[hybrid DFT (HSE06)] Ca2In3GaB4O14 (space group R3, rhombohedral): computed smallest valence-to-conduction band gap at the same k-point = 4.445 eV
[hybrid DFT (HSE06)] sodium zinc bromide (Na2ZnBr4) (space group Cmmm, orthorhombic): computed smallest valence-to-conduction band gap at the same k-point = 4.523 eV
[HISS] C23H6F10O2S2 (space group P-1, triclinic), at 1 gigapascals: computed smallest valence-to-conduction band gap at the same k-point = 1.997 eV
[r²SCAN+D3(BJ)] AuS2Cl (space group C222_1, orthorhombic), under uniaxial strain of -0.5% in the [100] direction: computed smallest valence-to-conduction band gap at the same k-point = 1.163 eV
[hybrid DFT (HSE06)] FeSeO (space group P2_1/c, monoclinic), +2.4% (100) biaxial strain (remark: doubtful: the k-points may have missed a band edge, or a crossing of bands): computed smallest valence-to-conduction band gap at the same k-point = 3.066 eV
[DFT (r2SCAN)] magnesium lead sulfide (Mg3Pb4S7) (space group R-3m, rhombohedral), +1.5% [1-100]/[0001] shear strain: computed smallest valence-to-conduction band gap at the same k-point = 1.261 eV
[GW (G0W0@r²SCAN)] barium copper bismuth sulfide (BaCuBiS3) (space group P2_1/m, monoclinic), +1.5% axial strain along [010] at fixed cross-section: computed smallest valence-to-conduction band gap at the same k-point = 1.396 eV
[hybrid DFT (HSE06)] tetragonal lanthanum vanadate, +2% axial strain along [100] at fixed cross-section: computed smallest valence-to-conduction band gap at the same k-point = 4.572 eV
[DFT (PBEsol)] InGaAl3Sb5 (space group Cm), +1.6% biaxial strain in the (001) plane, other dimensions held: computed smallest valence-to-conduction band gap at the same k-point = 0.460 eV
[DFT (PBEsol)] KLiTlAs (space group R3m): computed smallest valence-to-conduction band gap at the same k-point = 0.873 eV
[hybrid DFT (HSE06)] Y2ScAlN4 (space group I-4m2): computed smallest valence-to-conduction band gap at the same k-point = 1.471 eV, median optical transition energy E_med = 6.499 eV
[hybrid DFT (HSE06)] K4Cu2AsSb (space group Amm2, orthorhombic), under uniaxial strain of -1% in the [100] direction: computed smallest valence-to-conduction band gap at the same k-point = 1.937 eV, mh* (harmonic average over directions) = 1.428 m_e